Simulation summary

crystal & symmetry & system & functional & remark & result \\
\hline
Hf3ZrO8 & P-4m2 & Ta substituting for Hf (site 1 of 2), 8.33% Ta & r2SCAN meta-GGA & - & net spin moment of the cell 0.998 μB; largest spin moment on one atom 0.719 μB \\
InGaSe$_{2}$ & No. 164 & nanosheet, 4 layers & PBE+D3(BJ) & - & mean distance to the nearest neighbour 2.572 Å; height between the outermost atoms 29.65 Å; mean spacing of the layers 8.214 Å \\
BeF2 & P6222 & (10-11) surface, 13.3 Å film & DFT (PBEsol) & - & electron affinity 2.76 eV \\
MnP-type cobalt monoarsenide (010) & - & 7.0 Å film & r2SCAN+rVV10 & doubtful & work function 5.05 eV \\
indium metal (In) & - & slab cut parallel to the (111) plane, about 10 Å thick, with Pb for the outermost In & DFT-LDA & - & work function 3.96 eV \\
Ti$_{2}$Ni$_{2}$GeSi & No. 11 & - & MACE-MPA-0 (machine-learned potential) & - & lowest optical phonon at the zone centre (negative if imaginary) 101.1 cm⁻¹ \\
elemental sulfur (S) & No. 154 & - & PBE+D3(BJ) & - & electron effective mass 1.25 electron masses \\
TiTaN$_{2}$ (10-10) & No. 164 & 10.2 Å film & r2SCAN+SOC & - & density of states within about 0.2 eV of the Fermi level 0.465 states/eV per atom \\
YTiSi & No. 129 & Al substitutional on Si, 12.5% Al & DFT (PBEsol) & - & density of states within about 0.4 eV of the Fermi level 1.125 states/eV per atom \\
KMgBi (100) & No. 129 & 12.2 Å film & r2SCAN+rVV10 & - & ionization energy 3.68 eV \\
Ga$_{2}$TeSe & No. 160 & nanosheet, 2 layers & PET-OMat-S+D3(BJ) (machine-learned potential) & - & cleavage energy 0.31 J/m² \\
IrSi & - & (100) film, about 8 Å thick, with Al for the outermost Si & r2SCAN meta-GGA & - & work function 4.57 eV \\
orthorhombic palladium monosilicide (100) & - & 13.9 Å film & WC & - & density of states within about 0.2 eV of the Fermi level 0.380 states/eV per atom \\
Bi$_{3}$SbS$_{2}$Te$_{3}$Se & No. 8 & - & HSE06+D3(BJ) & - & theoretical band gap 0.62 eV \\
YRu$_{2}$Si$_{2}$ (100) & No. 139 & 6.2 Å film & rev-vdW-DF2 & - & work function 4.60 eV \\
TaMoS4 & P-6m2 & As substituting for S (next to 3 Ta), under -1.2% of biaxial strain in the (0001) plane, 25% As & r2SCAN meta-GGA & doubtful & density of states within about 0.4 eV of the Fermi level 0.303 states/eV per atom \\